Formula & Symmetry & Case & Theory & Remark & Result \\
\hline
θ-alumina & C2/m, No. 12 & Ga_Al–V_O, charge -1, spin 1/2, on the Al site with 4 O at a mean 1.77 Å and the O site with 3 Al at a mean 1.79 Å, about C1 symmetry, nucleus: O with 3 Al at 1.75 to 1.89 Å, 1.89 Å from the atom with the most spin & HSE06 & - & isotropic ¹⁷O hyperfine coupling a -55.0 MHz; axial ¹⁷O hyperfine coupling b (A∥ = a + 2b) -6.59 MHz; quadrupole coupling eQVzz/h of ¹⁷O 2.71 MHz; field-gradient asymmetry η 0.33; net spin on the atom (in its Voronoi cell) 0.054 electrons; net s spin on the atom (in its PAW sphere) 0.006 electrons \\
baddeleyite-type hafnium oxide & - & Sn_Hf–N_i, charge 0, spin 1/2, about C1 symmetry, nucleus: O with 1 N at 1.32 Å and 2 Hf at 2.15 to 2.48 Å, part of the defect, 1.32 Å from the atom with the most spin & r²SCAN on HSE06 geometries & in a test radical the isotropic part was over 25% off the all-electron value & isotropic ¹⁷O hyperfine coupling a -51.9 MHz; axial ¹⁷O hyperfine coupling b (A∥ = a + 2b) -62.9 MHz \\